Calculated properties

hexagonal Hf₃BeB₄C (space group P6̄m2, #187) | DFT-r2SCAN | magnetization M: 0.00 μB per atom
monoclinic Ba₃Sb (space group C2/m, #12) | r2SCAN+rVV10, from the Fermi surface | ⟨ħω_p⟩: 0.71 eV
hexagonal Cs₃Ga₂Sb₃ (space group P6̄2m, #189) | r2SCAN+rVV10 | shear modulus G: 11 GPa | Young modulus: 28 GPa
rhombohedral Sc₂SnTe₃Se (space group R3m, #160) | DFT-r2SCAN | formation enthalpy: -1.14 eV atom⁻¹
orthorhombic YZrRh (space group Pnma, #62), spin-orbit: if heavy | phonons alone in r2SCAN, at 300 K | ρ_ph(300 K) from r2SCAN with any SOC correction: 87.25 μΩ·cm | electron λ_mfp (300 K, r2SCAN, any SOC correction applied): 2.6 nm
triclinic Pb₂Se₁₁ (space group P1, #1) | r2SCAN+rVV10 | shear modulus G: 9 GPa | Young modulus: 24 GPa
wurtzite-stannite Ag₂HgSnS₄ | HSE06+D3 | theoretical smallest direct band-gap energy E_g,dir: 1.12 eV | ρ_calc: 5.79 g/cm³ | E_compound − E_competing phases: -8 meV/atom; vs observed: band gap 1.32 eV (wurtzite-stannite); Ag2HgSnS4 (orthorhombic): density 5.774 g/cm³ (calculated from lattice parameters, X-ray)
hexagonal nickel nitride | DFT-r2SCAN | shear modulus G: 80 GPa | Young modulus: 213 GPa